DFT results

At the GGA-PBEsol level, a neutral Hf vacancy in Hf2CO [R-3m] (28-atom cell, from the pure elements) shows a formation enthalpy of 2.5 eV.
At the GGA-PBE level, a neutral vacancy on the Se sublattice (site 1 of 2) in ordered HfS$_{0.5}$SeTe$_{0.5}$ [P3m1] (24-atom host supercell, chemical potentials taken from the elemental phases) (remark: doubtful: it includes the strain energy of another functional's geometry) shows a formation enthalpy of 3.6 eV.
At the GGA-PBEsol level, a neutral vacancy on the Al sublattice in AlGaNP [Pmm2] (32-atom host supercell, chemical potentials taken from the elemental phases) shows a formation enthalpy of 3.6 eV.
At the MACE-MPA-0 (machine-learned potential) level, a neutral vacancy on the Zn sublattice (site 2 of 4) in ordered Cd$_{0.2}$Zn$_{0.8}$O [Cm] (30-atom host supercell, chemical potentials taken from the elemental phases) shows a formation enthalpy of 5.0 eV.
According to PET-OMAD-S (machine-learned potential), a neutral vacancy on the Nb sublattice in niobium monophosphide [I4$_1$md] (supercell size: 36 atoms, chemical potential limit: P-rich) has a formation enthalpy of 1.7 eV.
According to GGA-PBE, a neutral vacancy on the Nb sublattice in ilmenite lithium metaniobate (40-atom host supercell, chemical potentials taken from the elemental phases) (remark: doubtful: it includes the strain energy of another functional's geometry) has a formation enthalpy of 15.8 eV.
At the LDA level, a neutral In-on-P antisite defect in ordered In$_{0.5}$Al$_{0.5}$P$_{0.25}$As$_{0.75}$ [R3m] (32-atom host supercell, chemical potentials taken from the elemental phases) (remark: doubtful) shows a formation enthalpy of 2.1 eV.
At the r²SCAN+D3(BJ) level, a neutral vacancy on the Se sublattice in ordered TiS$_{1.5}$Se$_{0.5}$ [P3m1] (24-atom host supercell, chemical potentials taken from the elemental phases) shows a formation enthalpy of 2.8 eV.
At the PBE+D3(BJ) level, a neutral native Mo interstitial in MoNbS$_4$ [P-6m2] (24-atom host supercell, chemical potentials taken from the elemental phases) shows a formation enthalpy of -0.4 eV.
At the LDA level, a neutral Al-on-As antisite defect (site 2 of 2) in ordered AlSb$_{0.25}$As$_{0.75}$ [P-42m] (referenced to the elemental phases, 64 atoms per supercell, biaxial ε$_∥$ = +1.5% in (001)) (remark: doubtful: it includes the strain energy of another functional's geometry) shows a formation enthalpy of 3.1 eV.
According to MACE-MPA-0 (machine-learned potential), a neutral vacancy on the P sublattice in Ca$_3$I$_3$P [I4$_1$32] (28-atom host supercell, chemical potentials taken from the elemental phases) has a formation enthalpy of 4.0 eV.
At the SevenNet-0 (machine-learned potential) level, a neutral Ni vacancy in PtNiSi2 [Pmn21] (32-atom cell, from the pure elements) shows a formation enthalpy of 1.3 eV.